First-principles data

Q: What does HISS give for EuHg in Pm-3m?
A: The calculated bandgap is 0.00 eV.

Task: estimate the HSE06+D3(BJ) result for Sb substituting for Se (site 6 of 6) in Ga3AlSe3S in P3m1 (1 in 18).
Answer: calculated widest band gap in the vicinity of the Fermi level 1.442 eV and calculated occupied-unoccupied gap 0.000 eV

Task: estimate the MGGAC result for the (001) face of RhPSe in P213 (d_slab = 11.6 Å).
Answer: calculated bandgap 0.49 eV

Q: What does MS0 give for the Cd_Ni defect in BiNiF6 in R-3 (1 of 4 replaced) (remark: doubtful)?
A: The spin polarization near EF is 21.07 % and the total magnetization of the cell is 2 μB.

Task: estimate the r2SCAN+rVV10 result for the Sn_Bi defect (site 2 of 2) in Ag2Bi2O2SSe in P4mm (1 of 8 replaced).
Answer: calculated widest band gap in the vicinity of the Fermi level 0.292 eV and calculated occupied-unoccupied gap 0.000 eV

Task: estimate the r2SCAN meta-GGA result for the (110) surface of Ru4PdSi5 in P4/mmm (8.2 Å film).
Answer: E_vac − EF 4.93 eV

Q: What does r2SCAN meta-GGA give for MoInO4 in C2/c?
A: The DOS within ~0.4 eV of EF is 0.417 states/eV per atom.

Q: What does DFT (PBEsol) give for the Ag_Pt defect in Fe6CoPt in Pmmm (1 of 4 replaced)?
A: The DOS within ~0.4 eV of EF is 0.772 states/eV per atom, the spin polarization near EF is -30.17 %, the total magnetization of the cell is 71.29 μB and the largest on-site spin moment is 2.745 μB.

Task: estimate the r2SCAN meta-GGA result for the Cu_Ni defect in V7Ni in Im-3m (1 of 4 replaced).
Answer: DOS within ~0.4 eV of EF 1.329 states/eV per atom

Task: estimate the DFT-LDA result for Pt2AuCu3Pd2 in Fmmm.
Answer: DOS within ~0.4 eV of EF 0.866 states/eV per atom

Q: What does DFT (PBEsol) give for the Si_Al defect in ordered ZrIn0.5Al0.5 in I4/mmm (1 of 8 replaced)?
A: The substitutional energy is -0.05 eV.

Task: estimate the r2SCAN+rVV10 result for a two-dimensional (2D) nanosheet of Tl2ZrBr6 in R-3 (2 ML).
Answer: IP 6.98 eV

Task: estimate the MACE-MPA-0 (machine-learned potential) result for Cu4InSn2Bi in Pmm2.
Answer: bulk elastic modulus 65 GPa

Q: What does SevenNet-0+D3(BJ) (machine-learned potential) give for a two-dimensional (2D) nanosheet of Sb6Se2Te7 in Cm (1 monolayer)?
A: The enthalpy of formation is -0.11 eV/atom.

Task: estimate the r2SCAN meta-GGA result for the (11-20) face of ordered Mg0.25Zn0.75Rh in R-3m (d_slab = 8.5 Å).
Answer: mean NN distance 2.559 Å, film thickness (nucleus to nucleus) 6.777 Å and shortest interatomic distance 2.522 Å

Task: estimate the r2SCAN meta-GGA result for the (010) surface of ScHfAu4 in C2/m (3.5 Å film).
Answer: mean NN distance 2.706 Å, film thickness (nucleus to nucleus) 2.577 Å and shortest interatomic distance 2.691 Å

Q: What does DFT (PBEsol) give for the (11-20) face of ordered Rb0.5K2.5P in P3m1 (d_slab = 8.5 Å)?
A: The surface energy is 0.25 J m-2.

Task: estimate the DFT (PBEsol) result for the Al_Co defect in Co2NiAg in I4/mmm (1 of 18 replaced).
Answer: substitutional energy -1.48 eV

Task: estimate the HSE06 hybrid DFT result for the Cd_Ga defect in La2Ni2Ga in C2/c (1 of 6 replaced).
Answer: substitutional energy 0.88 eV

Q: What does r2SCAN+rVV10 give for the (001) surface of Zr4Al in I4/m (4.2 Å film)?
A: The E_vac − EF is 3.38 eV.

Task: estimate the DFT-LDA result for HfTi2Te6 in P-31m.
Answer: DOS within ~0.4 eV of EF 0.529 states/eV per atom

Q: What does r2SCAN meta-GGA give for the Sn_Ga defect in FeRhCoGa in F-43m (1 of 8 replaced) (remark: doubtful: the average over energy may be far from the value at the Fermi level itself, and can even change the other way)?
A: The DOS within ~0.4 eV of EF is 0.252 states/eV per atom and the spin polarization near EF is 40.72 %.

Task: estimate the HSE06 hybrid DFT result for the (100) surface of SrGaN in P4/nmm (5.7 Å film) (remark: doubtful: this k-mesh is coarse for a metal).
Answer: IP 3.82 eV

Task: estimate the DFT (PBEsol) result for the Ag_Ni defect in Tb2NiAs2 in P63/mmc (1 of 6 replaced).
Answer: DOS within ~0.4 eV of EF 2.598 states/eV per atom, spin polarization near EF -88.44 %, total magnetization of the cell 71.81 μB and largest on-site spin moment 5.878 μB

Q: What does HISS give for the (110) face of Sn2Zr3Se8 in C2/m (d_slab = 13.3 Å)?
A: The electron affinity is 4.31 eV.

Task: estimate the HISS result for the Fe_Co defect in Y2Ru3CoSi4 in P-4m2 (1 of 4 replaced).
Answer: DOS within ~0.4 eV of EF 0.301 states/eV per atom

Task: estimate the DFT (PBEsol) result for MgAc2O4 in I4/mmm (remark: without LO-TO splitting).
Answer: top zone-centre optical mode 667 cm⁻¹

Q: What does MEAM (force field) give for Pt8Ni in I4/mmm?
A: The softest optical mode frequency at q = 0 (negative if unstable) is 101.6 cm⁻¹.

Task: estimate the sX-LDA result for the (100) surface of NaLiTe in P4/nmm (13.4 Å film).
Answer: electron affinity 2.74 eV

Task: estimate the rVV10 result for the neutral Zr_Sn defect in Zr6RhSn in Pm-3 (32-atom host supercell, chemical potentials taken from the elemental phases) (remark: doubtful: it includes the strain energy of another functional's geometry).
Answer: formation energy E_f 1.67 eV

Task: estimate the rev-vdW-DF2 result for the (100) face of SrCa5Zn6 in Cmmm (d_slab = 7.8 Å) (remark: doubtful: it includes the strain energy of another functional's geometry).
Answer: surface energy 0.77 J m-2

Task: estimate the optB88-vdW result for the (010) surface of Mg2Y3Au3Zn in Amm2 (6.5 Å film).
Answer: calculated bandgap 0.00 eV